DFT results

r²SCAN predicts that an O atom (bonded to 1 Ga and 2 Zn at 1.83 to 1.95 Å) (the lower in coupling of 2 such) in InGaZnO4 (amorphous, quench rate = 3 K/ps) (non-defective cell, melt-quench realization 2) (remark: such values missed their lab check; a learned potential made the glass) has a quadrupole coupling C_Q of ¹⁷O of 4.76 MHz and a field-gradient asymmetry η of 0.17.